Computed values

- Ca2YS3 in P-3m1: r2SCAN heat of formation -2.38 eV atom⁻¹
- Sc3BN in R-3m: r2SCAN heat of formation -1.11 eV atom⁻¹
- Cu4Mn13Al11Te32 in P-4: r2SCAN+rVV10 heat of formation -0.48 eV atom⁻¹
- K3Cu5Se5 in Cmcm: r2SCAN+rVV10 heat of formation -0.57 eV atom⁻¹